Computed values

Task: estimate the r²SCAN+rVV10, against HSE06's band edges result for a C interstitial in Cd3Se2S (Cc, no. 9).
Answer: defect's donor level, below the conduction-band bottom 0.51 eV and defect's deepest level, from the nearer band edge 0.51 eV

Q: What does r²SCAN, against HSE06's band edges give for Ti on Zr's site in monoclinic ZrO2 (P21/c)?
A: The defect's donor level, below the conduction-band bottom is 4.50 eV, the defect's acceptor level, above the valence-band top is 4.03 eV, the defect's deepest level, from the nearer band edge is 1.18 eV, the peak of the defect's emission is 3.17 eV and the defect's classical barrier to capture is 2.92 eV.